Calculated properties

crystal  symmetry  case  method  remark  result
WF₆ adsorbed on α-quartz SiO₂(101̄0) with 7.6 vicinal silanols per nm²  -  molecular adsorption, coverage 0.76 nm⁻²  r2SCAN+rVV10  this method missed its lab check  adsorption energy (negative if bound) -0.38 eV
an adatom of Ti on free-standing monolayer WS2 (2H) under 2% biaxial compression  -  -  HSE06  the same atoms are lower as another defect; such values missed their lab check  (0/+) thermodynamic transition level above the valence band edge 1.65 eV; donor ionization energy (0/+) 0.90 eV; ε(+1/0) vs. vacuum -4.38 eV; acceptor ionization energy (-/0) 2.68 eV; (-/0) thermodynamic transition level below the conduction band edge -0.13 eV; ε(0/-1) vs. vacuum -3.35 eV
Si₀.₅Ge₀.₅(100)-p(2×2) (clean, asymmetric-dimer model)  -  Si atom (bonded to 2 H and 2 I) of intact adsorbed SiH2I2, coverage = 0.82/nm2  r2SCAN ΔSCF on r2SCAN+rVV10 geometries  its lab check passed, but had no case like this; one random arrangement of the alloy; at best metastable, as a reacted form is lower; less sure, as electrons probably drifted into a level that the hole pulls down  BE(Si 2p3/2) relative to E_vac of the surface prior to adsorption (single-line experimental calibration) 106.84 eV; silicon 2p3/2 core-electron binding energy shift (ΔCEBE) from the same level in the substrate 2.63 eV; final-state (screening) contribution to the Si 2p3/2 binding energy shift from the substrate line 0.76 eV
polar orthorhombic HfO₂  Pca2₁  Ti_Hf-Zr_Hf complex, charge -2, spin 1, about C1 symmetry, nucleus: Hf with 7 O at 2.06 to 2.28 Å, 3.51 Å from the atom with the most spin  DD-PBE0 on HSE06 geometries  the electron may be partly the host's own  site spin magnetisation (Voronoi-cell integration) 0.003 electrons
GaN(101̄0) slab, initially bare, with F surface coverage of 8.1 atoms per square nanometre  -  reaction 1/2 F2(g) → F(surface), surface area of 0.99 nm² per cell  rev-vdW-DF2//r2SCAN+rVV10  not checked against measurements; a rebuilt layer, which a real surface needn't reach  cumulative average reaction energy up to this coverage, starting from zero -3.36 eV; average reaction energy from 6.1 per nm² to this coverage -3.75 eV
amorphous 2:3:1 indium-gallium-zinc oxide  -  O atom (bonded to 1 In and 2 Ga; to 1 In, 2 Ga and 1 Zn without the defect; 2.37 Å from the defect) at an O vacancy (charge +2; the missing O was bonded to 1 In and 2 Ga; nearest metals Ga at 2.0 Å, In at 2.0 Å, Ga at 3.0 Å, Ga at 3.1 Å and Ga at 3.5 Å)  r2SCAN  such values missed their lab check; a learned potential made the glass; the sign means little, as η is near 1  ¹⁷O quadrupolar coupling constant C_Q 4.98 MHz; η (EFG) 0.94
monoclinic ZrO₂  P2₁/c  Ga_Zr-Ta_Zr complex, charge -1, spin 1/2, about C1 symmetry, nucleus: Ta with 7 O at 2.02 to 2.22 Å, part of the defect and with the most spin  DD-PBE0 on HSE06 geometries  transition-metal guests' couplings missed their lab check; the orbital term is left out, and may be large; the isotropic part lacks core polarization  anisotropic hf constant b(¹⁸¹Ta) (defined by A∥ = a + 2b) 71.4 MHz
3C-SiC  F-43m  Sb migration by the vacancy mechanism, path: the lowest for long-range travel, on Si's site, paired with a vacancy of Si, charge 0  PBEsol  not checked against measurements  migration energy barrier 5.27 eV; pressure derivative of the migration barrier, dE_m/dP 10.5 Å³; biaxial strain sensitivity of the activation energy for migration, (001) plane, tension positive, signed minimum over orientations -295 meV/%; rate of change of the diffusion barrier with equibiaxial tensile strain in the (001) plane, highest value over orientations 25 meV/%; min. dE_m/dε over orientations (uniaxial stress ∥ [110], tensile ε > 0) -162 meV/%; maximum strain derivative of the migration barrier over orientations, uniaxial stress along [110] (tensile strain positive) 95 meV/%
reaction RuCp2* → Ru(Cp)* + (Cp)* on Ru(10-15) precovered with 8.9 O per nm²  -  in-plane cell area 1.69 nm²  RPBE//rev-vdW-DF2  the layer has a lower arrangement that the search missed; the layer rearranges into a higher form than its reference, and a lower one may exist; the search may have missed a lower arrangement of the layer  ETS relative to the gas-phase reactant 1.57 eV; transition-state destabilisation relative to the clean surface, both energies referenced to the gas (positive = less stable) 2.03 eV
SiHCl₃ on CH₃O-covered, Si-terminated NbSi₂(101̄2) (CH₃O coverage 3.9 nm⁻²)  -  in-plane cell area 1.53 nm²  rev-vdW-DF2  this method missed its lab check on clean surfaces; it may split as it lands  adsorption energy E_ads (negative = bound) -0.54 eV
corundum (Al₂O₃)  -  Ta_Al, charge -3, spin 1/2, about C1 symmetry, nucleus: Ta with 6 O at 2.10 to 2.24 Å, part of the defect and with the most spin  DD-PBE0 on HSE06 geometries  this charge is never the stable one  site spin magnetisation (Voronoi-cell integration) 0.660 electrons
diamond cubic Si  Fd-3m  Bi on Si's site next to Te on Si's site, net spin 0 μB at charge +1 and 1 μB at charge 0  HISS  it has rearranged away from the named sites; depends on the cell's size; such values missed their lab check  energy released on relaxing charge state +1 from the equilibrium geometry of charge state 0 to its own 0.04 eV; Huang–Rhys factor S for relaxation in charge state +1 from the geometry of charge state 0 1.5; 1D effective phonon energy ħΩ, charge +1, +1/0 CCD 24 meV; energy released on relaxing charge state 0 from the equilibrium geometry of charge state +1 to its own 0.03 eV; Huang–Rhys factor S for relaxation in charge state 0 from the geometry of charge state +1 1.4; 1D effective phonon energy ħΩ, charge 0, +1/0 CCD 22 meV